Computed values

Q: What does r2SCAN+U+rVV10 give for AgCrSnCl₆ [P312, No. 149]?
A: The minimum Cr–Cl interatomic distance is 2.37 Å, the minimum Ag–Cl interatomic distance is 2.69 Å and the minimum Sn–Cl interatomic distance is 2.83 Å.

Q: What does DFT-r2SCAN give for Co₂RhPt [P4/mmm, No. 123]?
A: The minimum Co–Pt interatomic distance is 2.63 Å and the minimum Co–Rh interatomic distance is 2.63 Å.

Task: estimate the DFT-r2SCAN result for Ti₅Nb₅Sb₆ [Amm2, No. 38].
Answer: NN Ti–Ti separation 2.62 Å, minimum Ti–Sb interatomic distance 2.67 Å, minimum Nb–Sb interatomic distance 2.73 Å and NN Nb–Nb separation 2.78 Å

Q: What does DFT-r2SCAN give for LiScPtAl [F4̄3m, No. 216]?
A: The minimum Li–Al interatomic distance is 2.74 Å, the minimum Li–Sc interatomic distance is 2.74 Å and the minimum Sc–Pt interatomic distance is 2.74 Å.

Q: What does DFT-r2SCAN give for CuZnP₄O₁₂ [C2/c, No. 15]?
A: The minimum P–O interatomic distance is 1.47 Å, the minimum Cu–O interatomic distance is 1.96 Å and the minimum Zn–O interatomic distance is 1.98 Å.

Q: What does r2SCAN+rVV10 give for BiIn2SbTe4 [P2/m]?
A: The minimum Sb–Te interatomic distance is 3.12 Å, the minimum Bi–Te interatomic distance is 3.16 Å and the minimum In–Te interatomic distance is 3.19 Å.

Task: estimate the DFT-r2SCAN result for Y₂AgAu₃Zn₄ [P4̄m2, No. 115].
Answer: minimum Au–Zn interatomic distance 2.51 Å, minimum Ag–Zn interatomic distance 2.60 Å and minimum Y–Au interatomic distance 3.11 Å

Task: estimate the r2SCAN+U result for RbTl₂UI₈ [P1̄, No. 2].
Answer: minimum U–I interatomic distance 2.91 Å, minimum Tl–I interatomic distance 3.20 Å and minimum Rb–I interatomic distance 3.70 Å